{"compound": "fluorinated m-HfO₂(1̄11) with 18.3 F/nm²", "system": "top Hf atom (originally bonded to 6 F; already out on the surface, 6.3 Å from its lattice site) carrying 1 en (en = ethylenediamine), for a reconstructed variant of the surface, lateral cell area 1.31 nm²", "method": "r2SCAN+rVV10", "remark": "includes a rearrangement of the surface; the surface has many rebuilt forms, and lower ones may exist; the surface is metastable, as it has a lower form", "q_Bader(Hf) [e]": 2.81, "Q_Bader(ligands, total) [e]": 0.28, "outward atomic displacement of Hf [Å]": -0.12, "minimum bond length of the Hf atom to the surface [Å]": 2.13, "no. of Hf-surface bonds left": 3}